Calculated properties

HSE06 gives indium atom replacing molybdenum in a free-standing 2H-MoTe<sub>2</sub> monolayer (remark: such sites, shapes and spins missed their lab check) a distance from the In atom to its nearest neighbour, Te (charge +1) of 2.85 Å, a Bader charge of the In atom (charge +1) of 0.81 e, a distance from the In atom to its nearest neighbour, Te (charge 0) of 2.90 Å, a Bader charge of the In atom (charge 0) of 0.90 e, a distance from the In atom to its nearest neighbour, Te (charge -1) of 2.89 Å and a Bader charge of the In atom (charge -1) of 0.91 e.